Calculated properties

Compound & Space group & System & Functional & Remark & Result & measured \\
\hline
orthorhombic Zn$_3$CdSTe$_3$ & Pmm2 & Se$_{\mathrm{Te}}$ (next to 2 Cd and 2 Zn), 1 out of 12 & HSE06 & - & calculated width of the largest electronic gap close to E$_F$ 1.536 eV; calculated energy gap between occupied and unoccupied states 1.536 eV & - \\
AgInTe2 & I-42d & Lu substituting for Ag, 1 in 8 & HSE06 & - & calculated width of the largest electronic gap close to E$_F$ 0.869 eV; calculated energy gap between occupied and unoccupied states 0.000 eV & undoped AgInTe2 (chalcopyrite, I-42d): band gap = 0.95 eV (thermal gap at 0 K) \\
trigonal Be$_2$NaRb$_3$F$_8$ & P$\bar{3}$m1 & - & DD-r2SCANH & - & calculated width of the largest electronic gap close to E$_F$ 13.08 eV; calculated energy gap between occupied and unoccupied states 13.08 eV & - \\
InAs & - & - & r2SCAN0 & - & calculated width of the largest electronic gap close to E$_F$ 1.591 eV; calculated energy gap between occupied and unoccupied states 1.591 eV & band gap = 0.35 eV (cubic, 293 K) \\
spinel GeCu$_2$O$_4$ & I4$_1$/amd & Ni$_{\mathrm{Cu}}$, 1 out of 8 & HSE06 & not the ground state & calculated width of the largest electronic gap close to E$_F$ 2.998 eV; calculated energy gap between occupied and unoccupied states 2.998 eV; total spin moment per cell 9 μ_B; maximum atom-resolved spin moment 1.738 μ_B & - \\
brownmillerite Sr2In2O5 & Ima2 & S substituting for O (site 1 of 3), 1 in 20 & PBEsol & - & calculated width of the largest electronic gap close to E$_F$ 1.046 eV; calculated energy gap between occupied and unoccupied states 1.046 eV & - \\
trigonal MnLiCs$_2$H$_6$ & P$\bar{3}$ & Mn$_{\mathrm{i}}^{×}$, supercell of 30 atoms & r²SCAN & - & calculated width of the largest electronic gap close to E$_F$ 0.670 eV; calculated energy gap between occupied and unoccupied states 0.670 eV & - \\
rhombohedral Al$_2$InSc$_4$N$_7$ & R$\bar{3}$m & - & r2SCAN0 & - & calculated width of the largest electronic gap close to E$_F$ 2.816 eV; calculated energy gap between occupied and unoccupied states 2.816 eV & - \\
thortveitite-type In$_2$Ge$_2$O$_7$ & - & - & GW (G₀W₀@r2SCAN) & - & calculated width of the largest electronic gap close to E$_F$ 4.032 eV; calculated energy gap between occupied and unoccupied states 4.032 eV & band gap = 4.43 eV \\
tetragonal Mo$_2$VTiO$_{10}$ & P4 & W$_{\mathrm{Mo}}$, 1 out of 4 & HSE06 & doubtful & calculated width of the largest electronic gap close to E$_F$ 2.760 eV & - \\
stannite-type SnCdCu$_2$Se$_4$ & - & - & HISS & doubtful & calculated width of the largest electronic gap close to E$_F$ 1.194 eV & band gap = 0.9 eV \\
LaSbP2 & Cm & Ba substituting for La, 25% Ba & WC & - & calculated width of the largest electronic gap close to E$_F$ 0.215 eV; calculated energy gap between occupied and unoccupied states 0.000 eV & - \\